DFT results

Calculations on Sr2Cu2O5 (Pbam) with DFT-r2SCAN yield a current spin polarisation (positive for majority spin) of 0.0 %, a lowest plasma frequency ωp along any direction of 0.81 eV, a largest principal plasma frequency of 2.18 eV, a ρ × λ of 56.5 10⁻¹⁶ Ω m², a best-axis resistivity scaling figure of merit ρ0 × λ of 30.7 10⁻¹⁶ Ω m² and a ρλ along the worst axis of 125.2 10⁻¹⁶ Ω m².

Calculations on Th3Tc2Ge3 (Cmcm) with DFT-r2SCAN yield a current spin polarisation (positive for majority spin) of 0.0 %, a lowest plasma frequency ωp along any direction of 1.50 eV, a largest principal plasma frequency of 1.83 eV, a ρ × λ of 35.6 10⁻¹⁶ Ω m², a best-axis resistivity scaling figure of merit ρ0 × λ of 29.5 10⁻¹⁶ Ω m² and a ρλ along the worst axis of 39.9 10⁻¹⁶ Ω m².